Calculated properties

* subsurface H_i in Cu(111), H coverage 15.8 atoms/nm² (8 per cell), most weakly bound atom at its most stable subsurface site within 2.15 Å of the surface, the rest staying adsorbed: rev-vdW-DF2 (remark: metastable, as a structure with another adatom moved lies lower) H height above the topmost atoms of the clean surface -0.87 Å, shortest H–Cu distance 1.77 Å, d(H–H) to the nearest other atom of the adlayer 3.05 Å, net charge on hydrogen (Bader partitioning) -0.23 e
* ZrO₂:Zn (Pca2₁, 3.12% cation-site substitution, 1.56% of O sites vacant for charge balance), (111) film, ε_xx = ε_yy = 0%, single SQS cell (Zr₃₁ZnO₆₃): HSE06 on r2SCAN+rVV10 geometries (remark: not checked against measurements) theoretical bandgap energy (counting any defect levels) 5.04 eV
* hafnium zirconate (space group Pc), F_O–Hᵢ pair, polar orthorhombic phase, Hf and Zr in alternate (001) planes, charge +1, spin 1/2, on the O site with 1 Hf and 2 Zr at a mean 2.11 Å, about C1 symmetry, nucleus: Hf with 7 O at 2.05 to 2.24 Å, 3.4 Å from the atom with the most spin: DD-PBE0 on HSE06 geometries (remark: this charge is never the stable one) spin-up minus spin-down electron count in the atom's Voronoi cell 0.018 electrons
* bare molybdenum(110), reaction CH3S* + H2 → MeSH + H* at a full inhibitor layer of methanethiol (bound by MeSH → CH3S* + ½ H2; 7.8 per nm²), 1.54 nm² supercell, gas pressure 10 Pa: transition-state theory on optB88-vdW//r2SCAN+rVV10 (remark: r2SCAN+rVV10 missed its lab check on layers' densities and losses; the loss may only thin the layer) log10 of the net rate per site in s⁻¹ at 150 °C, for this reaction in the absence of competing ones -10.4, log10 of the net rate per site in s⁻¹ at 250 °C, for this reaction in the absence of competing ones -8.0, log10 of the net rate per site in s⁻¹ at 350 °C, for this reaction in the absence of competing ones -6.4, log10 of the net rate per site in s⁻¹ at 450 °C, for this reaction in the absence of competing ones -5.2
* indium monoarsenide, Zn_In: HSE06 hybrid DFT (remark: this method missed its lab check) maximum stable charge state 0.00 e, lowest stable defect charge state -1 e
* amorphous In-Ga-Zn oxide (In:Ga:Zn = 1:1:2), O atom (bonded to 2 Ga and 1 Zn; 4.00 Å from the defect) at an O vacancy (charge +2; the missing O was bonded to 2 In and 2 Zn; nearest metals Zn at 1.7 Å, In at 2.6 Å, Ga at 3.0 Å, Zn at 3.1 Å and Zn at 3.2 Å): r2SCAN meta-GGA (remark: such values missed their lab check; a learned potential made the glass; includes a lasting rearrangement of the glass) oxygen-17 quadrupolar coupling C_Q 5.55 MHz, electric field gradient asymmetry parameter 0.25
* corundum-type gallium sesquioxide, In_Ga, neutral point defects, number density 1·10²⁰ cm⁻³: PBEsol (partly with r2SCAN force constants) + T-matrix and Boltzmann transport (remark: the same calculation in r2SCAN missed its lab check) average inverse relaxation time for phonon-defect scattering at 1.5 THz (mass term only) 0.14 ns⁻¹, average inverse relaxation time for phonon-defect scattering at 2 THz (mass term only) 0.57 ns⁻¹, average inverse relaxation time for phonon-defect scattering at 3 THz (mass term only) 7.9 ns⁻¹, average inverse relaxation time for phonon-defect scattering at 4 THz (mass term only) 26 ns⁻¹, average inverse relaxation time for phonon-defect scattering at 6 THz (mass term only) 20 ns⁻¹, average inverse relaxation time for phonon-defect scattering at 8 THz (mass term only) 18 ns⁻¹
* SiHI₃(ads) → SiHI₂(ads) + I(ads) on NiSi(111) with mixed Ni/Si termination: rev-vdW-DF2 (remark: this method missed its lab check; the saddle is mainly another motion than the bond's breaking; further bonds break past the saddle) activation barrier relative to the adsorbed reactant 0.08 eV, transition-state energy relative to the gas-phase reactant -0.72 eV